Simulation summary

Task: estimate the HSE06 on r²SCAN+rVV10 geometries result for an isolated slab with 2 metal-atom layers built from bulk P21/c HfO2 in the (001) orientation (in-plane lattice relaxed, with areas as cut, bare) (remark: not checked against measurements; the film left that phase as it relaxed, and what it became depends on the search).
Answer: surface excess energy per unit area relative to the parent crystal, averaged over both sides 0.752 J m⁻², relative energy with the bulk monoclinic (P21/c) phase set to zero 618.9 meV per cation and absolute value of the vacuum-level discontinuity across the film 0.00 eV

Q: What does r²SCAN on r²SCAN+rVV10 geometries give for a free-standing (001) film of 2 cation layers cut from polar orthorhombic (Pca21) ZrO2 (polar axis c, with 2 × (O replaced by 2 F) on each face per 27 Å² cell, faces named by its polarization as cut) (remark: not checked against measurements; the film left that phase as it relaxed, and what it became depends on the search)?
A: The surface excess energy per unit area, averaged over the top and bottom surfaces and referenced to the crystal and free HF and H2O at 0 K is -1.571 J m⁻², the energy with respect to the bulk monoclinic (P21/c) phase and isolated HF and H2O molecules at 0 K is -1258.7 meV per cation and the vacuum level step across the film (positive-polarization side minus negative-polarization side) is 0.00 eV.

Q: What does HSE06 on r²SCAN+rVV10 geometries give for a free-standing (111) slab of polar orthorhombic (Pca21) Hf0.5Zr0.5O2 with 2 cation layers (polar axis c, Hf and Zr in alternate planes, in-plane lattice relaxed, with areas as cut, bare, faces named by its polarization as cut) (remark: not checked against measurements; the film left that phase as it relaxed, and what it became depends on the search)?
A: The surface excess energy per unit area relative to the parent crystal, averaged over both sides is 0.833 J m⁻², the relative energy with the bulk monoclinic (P21/c) phase set to zero is 656.5 meV per cation and the vacuum level step across the film (positive-polarization side minus negative-polarization side) is -0.41 eV.